(0001) beta-Si3N4 surface (space group P63/m), thickness t = 4.4 Å; GGA-PBEsol; electron affinity (EA): 4.6 eV [lab value: Si3N4 (amorphous): electron affinity 2 eV]
2H-WTe2, free-standing 2D crystal, 3 ML; r2SCAN+rVV10; electron affinity (EA): 3.7 eV